Calculated properties

| compound | symmetry | method | result |
|---|---|---|---|
| LuAg(SO4)2 | P21/m | r2SCAN meta-GGA | electron effective mass along b 0.50 m0; conduction-band effective mass along a 0.66 m0; effective electron mass along c* 0.92 m0 |
| FrNiTiOF5 | Imma | r2SCAN+U | conduction-band effective mass along a 0.70 m0; electron effective mass me* along the c direction 28 m0 |
| KNa2YBr6 | R3 | r2SCAN+rVV10 | me* in the ab plane 10 m0; electron effective mass me* along the c direction 11 m0 |
| TlMnBr3 | Pnma | r2SCAN+U+rVV10 | electron effective mass along b 0.36 m0; conduction-band effective mass along a 0.51 m0; electron effective mass me* along the c direction 13 m0 |